First-principles data

[r2SCAN] Y6MnBi2 (P-62m): density ρ = 6.35 g/cm3, energy relative to competing phases = -52 meV/atom, cohesive energy (E_coh) = 4.20 eV per atom, DOS at EF = 0.30 per eV per atom